[HSE06 on r2SCAN geometries] non-crystalline In-Ga oxide of metal composition In:Ga = 3:1, O atom (bonded to 3 In and 1 Ga; 3.33 Å from the defect) at an O vacancy (charge +2; the missing O was bonded to 3 In and 1 Ga; nearest metals Ga at 1.9 Å, In at 2.3 Å, In at 2.5 Å, In at 2.5 Å and In at 3.4 Å) (remark: such values missed their lab check; a learned potential made the glass; includes a lasting rearrangement of the glass): ¹⁷O NMR quadrupolar coupling parameter C_Q = 2.57 MHz
[a collision-limit estimate on ωB97M(2)//PBE0-D3(BJ) with Lindemann falloff] gas-phase reaction cyclo[C(CH3)(SiCl3)CHCHCHCH] → cyclo[C(SiCl3)CHCHCHCH] + CH3 (remark: not checked against measurements): upper bound on the rate constant as log10(k/s⁻¹), 300 °C, 100 Pa N2 = -8.5
[r2SCAN+rVV10] α-cristobalite SiO2(101) surface with 4.9 single silanol groups per nm², band of the O-H stretch of OH bonded to Hf (the lower in wavenumber of 2 such; one mode per cell) at the reacting site after the step Hf-O-H* + SiCl4 → Hf-O-SiCl3* + HCl (earlier: HfCl4 binds at O-H and loses Cl as HCl, then H2O replaces the grafted group's Cl with OH, releasing HCl (three times)), simulation cell of 1.6 nm² (remark: the product may have lower forms): average length of the stretching bonds = 0.962 Å, bond-parallel Cartesian force constant k∥ between the two bonded atoms = 49.8 eV/Å²
[r2SCAN meta-GGA] hexagonal Re (#194), vacancy-mediated Ag diffusion, substituting for Re, as a complex with a vacant Re site: Bader charge on Ag at the saddle point = -0.27 e, μ(Ag) at the transition state = 0.0 μB, relaxation volume at the saddle point = -1.7 Å3, shortest Ag-Re interatomic distance at the saddle point = 2.75 Å
[HSE06 on r2SCAN+rVV10 geometries] a free-standing (110) film of 2 cation layers cut from polar orthorhombic (Pmn21) HfO2, indexed on a 3.4 × 5.1 × 3.8 Å cell, bare (remark: not checked against measurements; the k-mesh can miss a band edge): E_vac − E_VBM averaged over both surfaces = 7.43 eV, depth of the conduction band minimum below the vacuum level, averaged over both faces = 2.04 eV, computed Eg (counting any surface states) = 5.4 eV
[B2GP-PLYP-D3(BJ)//ωB97X-D3(BJ)] ion-pair production in the gas phase (e + CH2FO → HCHO⁺ + F⁻ + e), parent molecule: fluoromethoxy radical (remark: not checked against measurements): minimum energy thermochemically required for the reaction at 0 K = 9.25 eV
[harmonic transition-state theory on RPBE//rev-vdW-DF2] CN* dissociation to C* and N* on the Co/Si termination of CoSi(100): base-10 logarithm of the forward reaction rate constant in s⁻¹ at 200 °C = -13.9, base-10 logarithm of the forward reaction rate constant in s⁻¹ at 300 °C = -9.3, base-10 logarithm of the forward reaction rate constant in s⁻¹ at 400 °C = -6.0
[PBEsol on r2SCAN+rVV10 geometries] Nd-doped anatase TiO2 with 1 Nd on the Ti sublattice and 1 H at interstitial sites per 8 f.u., most stable configuration found, fully relaxed cell, P1 symmetry, ideal anatase axes with a ≤ b (remark: this method missed its lab check): electronic contribution to the permittivity along a = 6.25, clamped-ion permittivity along the b axis = 5.88, clamped-ion dielectric constant in the c direction = 5.68